Q: What does SevenNet-l3i5 (machine-learned potential) give for an Ir3Si(101) slab (space group No. 140) (10.9 Å thick film)?
A: The surface energy is 1.92 J m⁻².

Task: estimate the DFT-HSE06 result for a RbO3(001) slab (space group No. 14) (3.7 Å thick film) (remark: doubtful: it includes the strain energy of another functional's geometry).
Answer: surface energy 0.10 J m⁻²

Task: estimate the DFT-PBEsol result for an AlBN2(010) slab (space group No. 7) (5.6 Å thick film).
Answer: surface energy 2.37 J m⁻²

Q: What does DFT-r2SCAN give for Pb4Cd3Te3Se4 (space group Cm)?
A: The volume is 29.3 Å^3/atom.

Task: estimate the DFT-r2SCAN result for a substitutional silicon impurity at the gallium site in rock-salt GaTe (space group No. 225) (1/27 substitution) (remark: doubtful).
Answer: average DOS within approximately ±0.4 eV of the Fermi level 0.463 states/eV per atom

Task: estimate the DFT-r2SCAN result for a Eu2H3Br(11-20) slab (space group No. 164) (4.0 Å thick film).
Answer: magnetic moment 2.33 μ_B/atom

Q: What does r2SCAN+rVV10 give for CsNiC2N2Br (space group I4/mmm)?
A: The computed largest energy gap near the Fermi level is 1.430 eV and the computed energy of the lowest unoccupied state relative to the highest occupied state is 1.430 eV.

Task: estimate the DFT-r2SCAN result for a neutral Ag vacancy in CsAgO (space group I4/mmm) (36-atom cell).
Answer: total spin moment per cell 1 μ_B and largest local magnetic moment (spin contribution) 0.238 μ_B

Task: estimate the SCAN result for Ag (space group Im-3m).
Answer: average DOS within approximately ±0.4 eV of the Fermi level 0.291 states/eV per atom

Task: estimate the DFT (LDA) result for the (11-20) surface of Zr2CS MAX phase (space group P63/mmc) (6.8 Å film) (remark: doubtful: it includes the strain energy of another functional's geometry).
Answer: surface energy 2.65 J m⁻²

Task: estimate the AM05 result for Ti2WPd3Ge3 (space group No. 38).
Answer: average DOS within approximately ±0.4 eV of the Fermi level 0.752 states/eV per atom

Task: estimate the DFT-HSE06 result for a SrCu2Se2(11-20) slab (space group No. 164) (4.1 Å thick film).
Answer: EA 2.29 eV

Task: estimate the OFR2 result for LaAg2Zn (space group No. 166) (remark: doubtful: it includes the strain energy of another functional's geometry).
Answer: formation energy -0.23 eV/atom

Task: estimate the SOGGA11 result for BaCa3Sr4Cd8 (space group R3m) (remark: doubtful: it includes the strain energy of another functional's geometry).
Answer: formation energy -0.22 eV/atom

Task: estimate the HSE12s result for ordered SnGe0.5Si1.5N4 (space group No. 160).
Answer: computed largest energy gap near the Fermi level 3.296 eV and computed energy of the lowest unoccupied state relative to the highest occupied state 3.296 eV

Task: estimate the DFT-HSE06 result for Cu substituting for Ru in MgLaRu2Ge2 (space group P4mm) (1 in 8).
Answer: average DOS within approximately ±0.4 eV of the Fermi level 0.398 states/eV per atom